Calculated properties

amorphous HfO2 with 6.7 OH per nm², reaction O-H* + HfCp(NMe2)3 → O-Hf(C5H5)(NMe2)2* + HNMe2 (HfCp(NMe2)3 = (cyclopentadienyl)tris(dimethylamido)hafnium) at a full inhibitor layer of butyltrihydroxysilane (bound by Si(nBu)(OH)3 + OH* → SiC4H11O3* + H2O; 4.2 per nm²), less one molecule per cell,, 1.19 nm² cell by ωB97M-V//r²SCAN+rVV10 (remark: not checked against measurements; a lower path may exist; from a constrained structure, not a true saddle; one patch of a glass that a learned potential made; the reference layer relaxed to a lower form) → transition-state energy referenced to the reactants at infinite separation 3.24 eV, reaction barrier from the adsorbed state 4.32 eV, shift of the transition-state energy by the inhibitor, inhibited less uninhibited surface, each at its best site 5.04 eV
rhombohedral MoS2, Sb_Mo defect by HSE06 → shortest Sb–S bond length, q = 0 2.48 Å, Sb displacement from the ideal lattice site, charge state 0 0.03 Å, shortest Sb–S bond length, q = -1 2.50 Å, Sb displacement from the ideal lattice site, charge state -1 0.01 Å
gas-phase reaction Co(MeCp)(chd) → Co(chd) + MeCp, chd: 1,3-cyclohexadiene by a collision-limit estimate on ωB97M-V//PBE0-D3(BJ) (remark: not checked against measurements; unsure, as CCSD(T) disagrees; a ground state's spin is unsure) → upper-limit estimate of log10(k_∞ / s⁻¹) at T = 200 °C -23.3, upper-limit estimate of log10(k_∞ / s⁻¹) at T = 300 °C -15.4, upper-limit estimate of log10(k_∞ / s⁻¹) at T = 400 °C -10.0
clean ruthenium (0001) surface, HfCl4 adsorbed on a full inhibitor layer of butylamine (bound by BuNH2 → C4H10N* + ½ H2; 2.5 per nm²), 1.57 nm² cell by optB88-vdW//r²SCAN+rVV10 (remark: not checked against measurements) → adsorption energy for molecular (undissociated) adsorption, negative if favorable -1.04 eV
loss of Br⁻ from gaseous CClBrI2⁻ to give CClI2 by ωB97M-V//ωB97X-D3(BJ) (remark: not checked against measurements) → dissociation energy D_0 0.76 eV
SiIOH* → OH* + SiI* on Si-terminated tetragonal WSi2(112) by optB88-vdW//rev-vdW-DF2 (remark: the same calculation in rev-vdW-DF2 missed its lab check) → E_a from the adsorbed reactant 0.43 eV
bare Cu(111), reaction [C4H9S]* + HfCp(NMe2)3 → NMe2* + [C4H9S]Hf(C5H5)(NMe2)2 (HfCp(NMe2)3 = (cyclopentadienyl)tris(dimethylamido)hafnium) at a full inhibitor layer of butanethiol (bound by BuSH → C4H9S* + ½ H2; 6.1 per nm²), less one molecule per cell,, 1.48 nm² cell, gas at 10 Pa by transition-state theory on r²SCAN+rVV10 (remark: not checked against measurements; a surface atom is drawn up, over an unknown barrier; an inhibitor lifts off the surface, over an unknown barrier; from a constrained structure, not a true saddle; with estimated vibrations) → log10 of the pre-exponential factor for the reaction from the adsorbed state in s⁻¹ at 250 °C 12.7, log10 of the forward rate constant from the adsorbed state (s⁻¹) at 250 °C -20.7
gas-phase reaction ScCp2(hmds) → ScCp2 + hmds, hmds: bis(trimethylsilyl)amido by r²SCAN-D4//PBE0-D3(BJ) (remark: not checked against measurements) → enthalpy of bond dissociation at 298 K 394.7 kJ/mol